Calculated properties

Calculations on a neutral strontium monovacancy (site 1 of 2) in Sr$_{3}$VN$_{3}$ (Cmcm, no. 63) (28-atom supercell, referenced to the pure elements) with HSE06 yield a formation energy of 2.24 eV.
Calculations on a neutral interstitial helium atom in Ta$_{13}$Mo$_{3}$ (Amm2, no. 38) (32-atom supercell, Ta-rich conditions) with HSE06 (remark: doubtful: it includes the strain energy of another functional's geometry) yield a formation energy of 3.39 eV.
Calculations on a neutral S-on-Si antisite in Cs2SiS3 (C2/m) (36-atom cell, from the pure elements) with PET-OMat-S (machine-learned potential) yield a formation energy of 3.69 eV.
With vdW-DF-cx, we obtain for a neutral sulfur antisite on the selenium site (site 3 of 3) in ZrPtSSe$_{3}$ (Pm, no. 6) (24-atom supercell, referenced to the pure elements) (remark: doubtful: it includes the strain energy of another functional's geometry) a formation energy of -0.40 eV.
With HSE06, we obtain for a neutral lanthanum monovacancy in lanthanum scandium oxide (P$\bar{6}$m2, no. 187) (45-atom supercell, referenced to the pure elements) (remark: doubtful: it includes the strain energy of another functional's geometry) a formation energy of 10.75 eV.
Calculations on a neutral tantalum monovacancy (site 3 of 3) in Ta$_{6}$Nb$_{5}$ (C2/m, no. 12) (33-atom supercell, Ta-rich conditions) with HSE06 (remark: doubtful: it includes the strain energy of another functional's geometry) yield a formation energy of 3.18 eV.
Calculations on a neutral scandium monovacancy in Sc$_{2}$IrAg (Fm$\bar{3}$m, no. 225) (32-atom supercell, referenced to the pure elements) with HSE06 (remark: doubtful: it includes the strain energy of another functional's geometry) yield a formation energy of 3.19 eV.
Calculations on a neutral tin antisite on the zinc site in SnZnSe$_{2}$ (Pmmn, no. 59) (32-atom supercell, referenced to the pure elements) with PBEsol yield a formation energy of 1.14 eV.
With HSE06, we obtain for a neutral carbon monovacancy (site 1 of 4) in Ta$_{7}$VC$_{8}$ (P$\bar{1}$, no. 2) (32-atom supercell, referenced to the pure elements) (remark: doubtful: it includes the strain energy of another functional's geometry) a formation energy of 0.61 eV.
Calculations on a neutral S interstitial in CdZnS2 (F-43m) (32-atom cell, from the pure elements) with r2SCAN yield a formation energy of 1.75 eV.
With SCAN, we obtain for a neutral Mo vacancy in LiYMo3O8 (P3m1) (26-atom cell, from the pure elements) (remark: doubtful: it includes the strain energy of another functional's geometry) a formation energy of 4.36 eV.
Calculations on a neutral interstitial carbon atom in PtCu$_{3}$Zn$_{4}$ (Pmma, no. 51) (32-atom supercell, referenced to the pure elements) with PBEsol yield a formation energy of 2.97 eV.
With SCAN, we obtain for a neutral interstitial hydrogen atom in aluminium monoxycarbide (I$\bar{4}$2d, no. 122) (32-atom supercell, referenced to the pure elements) (remark: doubtful: it includes the strain energy of another functional's geometry) a formation energy of 2.12 eV.
Calculations on a neutral Rb-on-Tl antisite (site 1 of 2) in RbScTl2I6 (R3) (30-atom cell, from the pure elements) with PET-OMat-S+D3(BJ) (machine-learned potential) yield a formation energy of -1.83 eV.
Calculations on a neutral tellurium monovacancy (site 5 of 9) in Bi$_{5}$SbTe$_{9}$ (P3m1, no. 156) (45-atom supercell, referenced to the pure elements) with r2SCAN+D3(BJ) yield a formation energy of 2.05 eV.
With WC, we obtain for a neutral palladium antisite on the gold site in Ba$_{2}$PdAu$_{6}$Si (R$\bar{3}$m, no. 166) (30-atom supercell, referenced to the pure elements) (remark: doubtful: it includes the strain energy of another functional's geometry) a formation energy of -0.17 eV.